Calculated properties

At the DFT (r2SCAN) level, an N dangling bond (backed by two Si) with Se in place of the N near the interface of Si3N4 on the polar faces of Al0.25Ga0.75N (3.3 Å into the amorphous Si3N4 from interface 1, the metal face, (0001), of Al0.25Ga0.75N against Si3N4) (remark: one site in one model; the defect moves or rebonds away from this site; not checked against measurements) shows a passivation reaction energy (negative if exothermic) exchanging atoms with trigonal Se and N2 molecules (Fermi level at mid-gap of Al0.25Ga0.75N) of 0.98 eV.